When Ca3 Cu2 Fe1 O6 [C2/m] is calculated with LDA (remark: doubtful: it includes the strain energy of another functional's geometry), the energy of mixing from CaCuO2 and CaFeO2 in the P4/mmm structure is -19.49 meV/atom.